compound; space group; case; theory; remark; minimum distance from Sr to its nearest neighbors [Å]; d_max from Sr to its first coordination shell [Å]
Sr₂TiRuO₆; I4/m, no. 87; ε_biax = -1.6% in the (001) plane; PBEsol; doubtful: the run may have ended in a false, metastable or unconverged electronic or spin state; 2.614; 2.889
SrTaNb₂C₆; Cm, no. 8; -; PBE; -; 2.714; 2.799